Formula, Symmetry, Method, Formation energy per atom [eV atom⁻¹]
C16H13BrO2S, P-1, r2SCAN+rVV10, -0.1
BaSr2Mg2Ga2, R-3m, r2SCAN meta-GGA, -0.3
Ta2Ni9Au, P4/mmm, r2SCAN meta-GGA, -0.2
(NH4)2CrCl6, Fm-3m, r2SCAN+U+rVV10, -0.8
Zr3Mn2Ag, P4/mmm, r2SCAN meta-GGA, 0.0
Ca2Ni3O8, C2/m, r2SCAN+U, -1.6
Cu3S2, P-421m, r2SCAN meta-GGA, -0.3
Ni4Ga3, R-3, r2SCAN meta-GGA, -0.3